Calculated properties

compound & space group & case & functional & mean electron velocity over the first 50 nm of travel (E = 100 kV/cm) [10⁷ cm/s] & Monte Carlo electron mobility along the field [cm²/Vs] \\
\hline
ZnGaAlAs$_{2}$Se & P3m1, #156 & bands: hse06, direction: fastest, kelvin: 300, field: 100, length: 50 & ensemble Monte Carlo (on r²SCAN's valleys corrected by HSE06) & 4.30 & 2800 \\